Calculated properties

ωB97X-D3(BJ) gives the exit-channel complex of the gas-phase BBr₃ + AlCl₃ → BBr₂Cl + AlBrCl₂ ligand exchange (S = 0) a B-Br distance (bond that the reaction breaks) of 4.18 Å, a B-Br Mayer bond order (bond that the reaction breaks) of 0.00, a Al-Cl distance (bond that the reaction breaks) of 3.72 Å, a Al-Cl Mayer bond order (bond that the reaction breaks) of 0.00, a B-Cl distance (bond that the reaction forms) of 1.71 Å and a B-Cl Mayer bond order (bond that the reaction forms) of 1.44.
ωB97X-D3(BJ) gives gaseous Pb(OH)4⁺ (doublet, cation of: tetrahydroxolead) a zero-point energy of 1.369 eV.
r2SCAN + T-matrix and Boltzmann transport gives Pb on C's site in 4H-SiC [P63mc] (4H polytype, hexagonal (h) C site, neutral, 1e20 defects/cm³) (remark: this method missed its lab check) a mean phonon-defect scattering rate from the mass change alone (2 THz) of 6.0 ns⁻¹, a mean phonon-defect scattering rate from the mass change alone (3 THz) of 89 ns⁻¹, a mean phonon-defect scattering rate from the mass change alone (4 THz) of 930 ns⁻¹, a mean phonon-defect scattering rate from the mass change alone (6 THz) of 120 ns⁻¹, a mean phonon-defect scattering rate from the mass change alone (8 THz) of 61 ns⁻¹ and a mean phonon-defect scattering rate from the mass change alone (12 THz) of 80 ns⁻¹.
r2SCAN+rVV10 gives a $\mathrm{Zn_{i}}$ center in trigonal Te a Bader charge of the Zn atom (defect charge +2) of 0.57 e and a Bader charge of the Zn atom (defect charge 0) of 0.50 e.